Task: estimate the r2SCAN+rVV10 result for bis(ethylcyclopentadienyl)ruthenium adsorbed on a full inhibitor layer of butanethiol (bound by BuSH → C4H9S* + ½ H2; 7.0 per nm²), less one molecule per cell, on bare Rh(111) (0.99 nm² cell) (remark: not checked against measurements; r2SCAN+rVV10's magnetism here may be an artefact; the reference layer relaxed to a lower form).
Answer: adsorption energy of the intact molecule, negative when bound -0.72 eV